Pbcn Hf0.5Zr0.5O2 (100) slab in vacuum (6 cation layers), orientation given for a 4.9 Å × 5.7 Å × 5.2 Å cell, alternating hafnium and zirconium planes, biaxial strain ε = +3%, bare surfaces | r2SCAN+rVV10 (remark: not checked against measurements; the k-mesh can miss a band edge) | Eea relative to the bulk conduction-band edge (mean of both sides) 3.25 eV
free-standing (001) slab of polar orthorhombic (Pca21) ZrO2 with 4 cation layers, polar axis: c, supercell: 1×2, negative-to-positive face transfer: 1 O²⁻ per 53 Å² | one-shot HSE06 on r2SCAN+rVV10 orbitals and geometries (remark: not checked against measurements; it may have no barrier to the lower form; only metastable; the k-mesh can miss a band edge) | electron affinity from the bulk CBM at the positive polar surface 2.20 eV | electron affinity from the bulk CBM at the negative polar surface 3.06 eV